Q: What does DFT (PBEsol) give for the (100) surface of Fe4Ni (C2/m, no. 12) (5.7 Å film)?
A: The specific surface energy is 3.2 J/m2.

Task: estimate the PET-OMAD-S (machine-learned potential) result for the (110) surface of Ti2AuCu (P4mm, no. 99) (4.5 Å film).
Answer: specific surface energy 1.7 J/m2

Task: estimate the DFT (PBE) result for the (100) surface of HfO2 (P42/nmc, no. 137) (5.3 Å film) (remark: doubtful: it includes the strain energy of another functional's geometry).
Answer: specific surface energy 1.7 J/m2

Task: estimate the DFT (PBEsol) result for the (010) surface of HfTaNbC3 (Imm2) (6.7 Å film).
Answer: specific surface energy 1.8 J/m2

Q: What does DFT (PBEsol) give for the (001) surface of rock salt HfN (9.0 Å film)?
A: The specific surface energy is 1.8 J/m2.

Task: estimate the DFT (PBE) result for the (100) surface of β-Ga2O3 (C2/m, no. 12) (17.9 Å film) (remark: doubtful: it includes the strain energy of another functional's geometry).
Answer: specific surface energy 0.4 J/m2

Task: estimate the DFT (PBEsol) result for the (110) surface of ordered Ba0.5Ca0.5 (Pm-3m, no. 221) (19.6 Å film).
Answer: specific surface energy 0.4 J/m2

Task: estimate the PET-MAD-S 1.6 (machine-learned potential) result for the (001) surface of GeSiO4 (P21) (14.1 Å film).
Answer: specific surface energy 1.7 J/m2

Task: estimate the rSCAN result for the (110) surface of Al (8.5 Å film) (remark: doubtful: it includes the strain energy of another functional's geometry).
Answer: specific surface energy 1.1 J/m2
In experiments on Al (Fm-3m), the mean surface energy is 1.08 J/m² (polycrystal).

Q: What does PET-OMat-S (machine-learned potential) give for the (11-20) surface of MnCo (P-6m2) (8.5 Å film)?
A: The specific surface energy is 2.8 J/m2.

Task: estimate the PET-OMat-S (machine-learned potential) result for the (100) surface of anti-rutile Ti2N (5.0 Å film).
Answer: specific surface energy 2.3 J/m2

Q: What does DFT-LDA give for the (110) surface of Cu (5.0 Å film)?
A: The specific surface energy is 2.1 J/m2.
In experiments on Cu (Fm-3m), the mean surface energy is 1.78 J/m².

Task: estimate the DFT-LDA result for the (100) surface of rutile-type WO2 (9.9 Å film).
Answer: specific surface energy 2.2 J/m2

Q: What does DFT (PBE) give for the (010) surface of TaNb2CN2 (Imm2, no. 44) (8.8 Å film)?
A: The specific surface energy is 1.4 J/m2.

Task: estimate the EAM (force field) result for the (11-20) surface of Ag (R-3m) (8.6 Å film).
Answer: specific surface energy 1.1 J/m2
Experimentally, Ag (Fm-3m) has a mean surface energy of 1.086 J/m².

Task: estimate the optB88-vdW result for the (11-20) surface of B2NP (P3m1, no. 156) (7.2 Å film) (remark: doubtful: it includes the strain energy of another functional's geometry).
Answer: specific surface energy 0.2 J/m2

Q: What does SevenNet-l3i5 (machine-learned potential) give for the (100) surface of ordered Mg0.5Zn0.5O (Cmmm, no. 65) (3.9 Å film)?
A: The specific surface energy is 2.6 J/m2.

Task: estimate the PET-MAD-S 1.6 (machine-learned potential) result for the (010) surface of Rb2K3Cl5 (C2/m) (8.0 Å film).
Answer: specific surface energy 0.2 J/m2

Q: What does DFT (r2SCAN) give for the (010) surface of In4P2AsSb (Cm, no. 8) (4.4 Å film) (remark: doubtful: it includes the strain energy of another functional's geometry)?
A: The specific surface energy is 0.5 J/m2.

Q: What does DFT (PBEsol) give for the (100) surface of Si2CGe (Pmn21, no. 31) (10.1 Å film)?
A: The specific surface energy is 1.1 J/m2.

Q: What does DFT (PBE) give for the (001) surface of Ni2CuSn (Cmcm) (4.3 Å film)?
A: The specific surface energy is 1.1 J/m2.

Q: What does DFT (PBE) give for the (010) surface of PtNiGeSi (P21/m) (5.4 Å film)?
A: The specific surface energy is 1.4 J/m2.

Task: estimate the DFT-LDA result for the (10-10) surface of MgCd2O3 (P-3m1, no. 164) (5.6 Å film) (remark: doubtful: it includes the strain energy of another functional's geometry).
Answer: specific surface energy 1.5 J/m2

Q: What does MACE-MPA-0 (machine-learned potential) give for the (10-10) surface of RhCo (P63/mmc, no. 194) (6.8 Å film)?
A: The specific surface energy is 2.0 J/m2.

Q: What does DFT (r2SCAN) give for the (11-20) surface of Ga2Al3PSb4 (R3m, no. 160) (6.4 Å film)?
A: The specific surface energy is 0.6 J/m2.

Task: estimate the DFT (PBE) result for the (100) surface of PdZnAl4 (I422, no. 97) (9.3 Å film).
Answer: specific surface energy 1.0 J/m2

Task: estimate the EAM (force field) result for the (110) surface of Ni2CuAl (Pmm2) (4.2 Å film).
Answer: specific surface energy 1.5 J/m2

Task: estimate the DFT (PBEsol) result for the (010) surface of AuGa (Pnma, no. 62) (5.6 Å film) (remark: doubtful: it includes the strain energy of another functional's geometry).
Answer: specific surface energy 1.0 J/m2

Task: estimate the DFT (PBEsol) result for the (100) surface of D022 VAl3 (I4/mmm, no. 139) (9.4 Å film) (remark: doubtful: it includes the strain energy of another functional's geometry).
Answer: specific surface energy 2.1 J/m2

Task: estimate the DFT (PBE) result for the (110) surface of ordered Ta0.5Nb0.5C (P4/mmm, no. 123) (4.5 Å film) (remark: doubtful: it includes the strain energy of another functional's geometry).
Answer: specific surface energy 1.6 J/m2

Task: estimate the DFT (PBE) result for the (11-20) surface of LaNiSnH2 (P63/mmc) (6.7 Å film).
Answer: specific surface energy 1.1 J/m2

Task: estimate the DFT-LDA result for the (110) surface of rock salt YBi (8.8 Å film) (remark: doubtful: it includes the strain energy of another functional's geometry).
Answer: specific surface energy 1.1 J/m2